Calculated properties

compound	space group	method	remark	result
C10H8CoN8O2	P-1	r2SCAN+rVV10 shifted to the HSE06 gap	-	refractive index at long wavelengths 1.86; electronic permittivity 3.44; refractive index at 589 nm 1.93; birefringence at long wavelengths 0.520; birefringence at 589 nm 0.607; Abbe number 14
Co2In2O7	I41/amd	r2SCAN+U	-	elastic constant (C11) 366 GPa; elastic constant (C12) 157 GPa; elastic constant (C13) 140 GPa; elastic constant (C33) 389 GPa; elastic constant (C44) 86.6 GPa; elastic constant (C66) 106 GPa
AuAgF6	R-3	DFT-HSE06	-	calculated band gap 1.38 eV
VNp3K4S8	R-3m	r2SCAN+rVV10	-	spin polarisation of current 100 %
Li5SbS4	Immm	DFT-HSE06	-	calculated least direct gap 2.27 eV; calculated band gap with spin-orbit coupling 1.83 eV; calculated least direct gap with spin-orbit coupling 2.21 eV
Sr5GeBi2	Pnma	r2SCAN+rVV10	-	mean Bader basin volume (Sr) 23.4 Å³; mean Bader basin volume (Ge) 53.6 Å³; mean Bader basin volume (Bi) 61.1 Å³
Bi2IrRhHf2	Pm	DFT-r2SCAN	-	distance to the next valence band 0.00 eV
InAu4La2Si3	P-4m2	DFT-r2SCAN	metallic, and in good metals electrons carry most of the heat	bulk over shear modulus 2.77; longitudinal sound speed 3.94 km/s; transverse sound speed 1.94 km/s; mean sound speed 2.18 km/s; Debye temperature 237 K; minimum lattice thermal conductivity 0.58 W/(m K)
ZrFeRbSe3	P2_1/m	r2SCAN+rVV10	-	electrons per atom (filled shells, Rb 4p) 6.0; band centre from the valence band top (filled shells, Rb 4p) -11.71 eV; electrons per atom (filled shells, Fe 3d) 6.6; band centre from the valence band top (filled shells, Fe 3d) -2.59 eV; electrons per atom (filled shells, Zr 4d) 2.8; electrons per atom (filled shells, Se 4p) 4.8
ordered Hf0.5Zr0.5C	R-3m	DFT-r2SCAN	-	unscreened plasma energy of free electrons 3.46 eV; lowest plasmon 16.47 eV; sunlight absorbed by an opaque piece 52 %; daylight through a 10 nm film 33 %; width of hyperbolic range 0.00 eV; mean interband ε2 from 800 to 2500 nm 25
V5CAs3	P6_3/mcm	DFT-r2SCAN	-	states at the Fermi level per eV per atom of its element (V 3d) 0.98; states at the Fermi level per eV per atom of its element (C 2p) 0.046; states at the Fermi level per eV per atom of its element (As 4s) 0.005; states at the Fermi level per eV per atom of its element (As 4p) 0.051
YCeO2Te	I4mm	DFT-r2SCAN	-	formation energy -3.22 eV per atom